First-principles data

| compound | symmetry | case | method | remark | ¹⁷⁷Hf A-tensor eigenvalue of smallest magnitude [MHz] | hafnium-177 hyperfine interaction tensor eigenvalue with the middle absolute value [MHz] | largest-magnitude principal value of the ¹⁷⁷Hf hyperfine tensor [MHz] |
|---|---|---|---|---|---|---|---|
| baddeleyite-type hafnium(IV) oxide | - | complex formed by hafnium-site strontium and a vacancy on the oxygen sublattice, charge +1, spin 1/2, on the O site with 3 Hf at a mean 2.08 Å, about C1 symmetry, nucleus: Hf with 7 O at 2.02 to 2.26 Å, 4.19 Å from the atom with the most spin | HSE | this charge is never the stable one; the isotropic part lacks core polarization | 0.73 | 0.91 | 4.22 |
| hafnium zirconate | Pc | complex formed by zirconium-site aluminum and oxygen-site fluorine, polar orthorhombic phase, Hf and Zr in alternate (001) planes, charge -1, spin 1/2, on the O site with 1 Hf and 2 Zr at a mean 2.11 Å, about C1 symmetry, nucleus: Hf with 7 O at 2.05 to 2.25 Å, 3.44 Å from the atom with the most spin | HSE | hardly checked against measurements for such a metal; the isotropic part lacks core polarization | 29.1 | 31.1 | 31.5 |